Simulation summary

| compound | space group | case | theory | remark | ΔE_f [eV per atom] |
|---|---|---|---|---|---|
| TlGaSeTe | P63mc | - | PBE+D3(BJ) | - | -0.20 |
| Hg2SSe | P4/mmm | - | PBEsol | - | -0.07 |
| Ti5MnBi2 | I4/mcm | - | PBE | - | -0.18 |
| YAl3O6 | C2/m | - | MACE-MPA-0 (machine-learned potential) | - | -3.21 |
| Ga3Al3AsSb5 | P3m1 | - | PET-OMAD-S (machine-learned potential) | - | -0.14 |
| Sr2AsVO6 | P4/mmm | - | PBEsol | - | -2.42 |
| ZrTaNbSi6 | P2 | - | PBEsol | - | -0.63 |
| CrAlB3 | Cm | - | PBE | doubtful: it includes the strain energy of another functional's geometry | -0.10 |
| ZnTiBr6 | R-3 | - | PET-OMat-S (machine-learned potential) | - | -1.09 |
| In2Ga3PAs4 | R3m | - | PBEsol | - | -0.25 |
| MgCu4S4Se | R3m | - | PET-OMat-S (machine-learned potential) | - | -0.38 |
| VMn2AlO6 | R3 | - | BLYP | not the ground state; doubtful: it includes the strain energy of another functional's geometry | -2.41 |
| Ga2Al2SbAs3 | Amm2 | - | PET-MAD-S 1.6+D3(BJ) (machine-learned potential) | - | -0.41 |
| PtCdC2 | P4/nmm | - | PBE | - | 0.88 |
| CaPbF4 | P4/nmm | - | PBE+D3(BJ) | - | -2.99 |
| Hf2N2O | I4/mmm | - | r2SCAN | - | -2.54 |
| TiCoZn2 | P4/mmm | - | PBEsol | - | -0.10 |
| Si3Ge3N8 | P-6 | - | LDA | doubtful: it includes the strain energy of another functional's geometry | -1.01 |
| Sn2Ge5Se7 | C2/m | - | PBEsol | - | -0.29 |
| ScLuAl2O6 | P-3m1 | - | PBEsol | - | -3.31 |
| LiSbS2 | P4/mmm | - | r2SCAN | - | -0.73 |
| YScIn2O6 | R3 | - | PBEsol | - | -2.63 |
| Ni2InSb | Fm-3m | - | LDA | doubtful: it includes the strain energy of another functional's geometry | 0.04 |
| Sc2GaN3 | Immm | - | SCAN | doubtful: it includes the strain energy of another functional's geometry | -1.48 |
| SnV2CGe2 | P3m1 | - | r2SCAN+rVV10 | - | 0.42 |
| PtNi5 | Cmmm | FM | TPSS | doubtful: it includes the strain energy of another functional's geometry | -0.03 |
| SbB7N8 | Pmm2 | - | LDA | - | -0.55 |
| BaAl2HfO6 | R32 | - | r2SCAN | doubtful: it includes the strain energy of another functional's geometry | -3.17 |
| YAl2N3 | P-3m1 | - | PBE | - | -1.12 |
| HfSiC2 | P63mc | - | SCAN | doubtful: it includes the strain energy of another functional's geometry | -0.16 |
| Pb2MnN2 | I4/mmm | - | LDA | doubtful: it includes the strain energy of another functional's geometry | 0.45 |
| TiSiO4 | Cmcm | - | r2SCAN | doubtful: it includes the strain energy of another functional's geometry | -2.98 |